At the r2SCAN molecular dynamics level, one impact of a neutral 25 eV He atom on bare (100) face of W (normal incidence, impact parameters 1.45 and 1.70 Å to two top-layer W atoms, slab at 0 K, depth measured from the topmost host atom, positive inward) (remark: one trajectory, not a mean) shows a slab KE at t = 0.4 fs of 0.00 eV, a slab KE at t = 2.3 fs of 0.00 eV, a slab KE at t = 4.1 fs of 0.00 eV, a slab KE at t = 6 fs of 0.00 eV, a slab KE at t = 8 fs of 0.00 eV and a slab KE at t = 10.1 fs of 0.03 eV.
According to DD-RSH-CAM, Ga incorporated on the Al sublattice in cubic ordered AlSb0.125As0.875 [F-43m, no. 216] (ordered alloy, 16e, local environment 3As+1Sb, average bond 2.49 Å) has a stable dopant charge state q (the only one) of 0.00 e.
According to G0W0@ωB97X-D3(BJ)//ωB97X-D3(BJ), gaseous RhCp(CO) (name: carbonyl(cyclopentadienyl)rhodium) (remark: not checked against measurements; a ground state's spin is unsure) has an ionisation energy of occupied level 13, counted from the highest, degenerate levels grouped of 18.3 eV, an ionisation energy of occupied level 14, counted from the highest, degenerate levels grouped of 22.8 eV, an ionisation energy of occupied level 15, counted from the highest, degenerate levels grouped of 27.1 eV and an ionisation energy of occupied level 16, counted from the highest, degenerate levels grouped of 33.8 eV.
At the RPBE//rev-vdW-DF2 level, the reaction Cu(hfac)(vtms)(g) + 4 O2(g) + 5/3 NH3(g) → Cu(s) + vtms(g) + 5 CO2(g) + 5/6 N2(g) + 6 HF(g) (hfac: hexafluoroacetylacetonate, vtms: vinyltrimethylsilane, SiC5H12) (remark: this method missed its lab check, putting depositions too far uphill) shows a ΔE_elec of reaction of -18.89 eV, a ΔG_rxn (200 °C, each gas at 1 bar) of -23.42 eV, a ΔG_rxn (300 °C, each gas at 1 bar) of -24.30 eV and a ΔG_rxn (400 °C, each gas at 1 bar) of -25.20 eV.